Computed values

[DFT-PBEsol] Cs2PbGeI6 (P4/m) (remark: doubtful: it includes the strain energy of another functional's geometry): CsPbI3–CsGeI3 mixing energy (P4/mbm endmembers as reference) = 9.348 meV atom⁻¹